Q: What does r2SCAN molecular dynamics give for one impact of a neutral 25 eV Kr atom on initially bare Si(100), with buckled dimers (p(2×2)), after adding 13.5 F per nm² (incident along the normal, aimed at a point 0.1 Å from the highest Si atom, on a line that passes 1.30 Å from F 0.8 Å above the top and 1.50 Å from F 0.6 Å above the top, slab at 0 K, depths below the host's highest atom, negative above it) (remark: the slab is thin for this impact; one trajectory, not a mean)?
A: The depth of the incident particle at 1.3 fs is -3.88 Å, the depth of the incident particle at 9.8 fs is -3.23 Å, the depth of the incident particle at 18.5 fs is -2.58 Å, the depth of the incident particle at 27.9 fs is -1.94 Å, the depth of the incident particle at 34.7 fs is -1.58 Å and the depth of the incident particle at 46 fs is -1.27 Å.